DFT results

With SG4, we obtain for BaSrAu3 in Amm2, orthorhombic (remark: doubtful: it includes the strain energy of another functional's geometry) an enthalpy of formation of -0.60 eV atom⁻¹.